First-principles data

Formula & Case & Method & Average B–C distance over 3 C neighbors of the defect B atom closest to C [Å] & Average B–Si distance over 3 Si neighbors of the defect B atom closest to Si [Å] \\
\hline
4H-silicon carbide & B at the C position neighboring B at the Si position, 4H polytype, charge 0, Cs symmetry & HSE06 at r2SCAN's lattice & 1.638 & 1.927 \\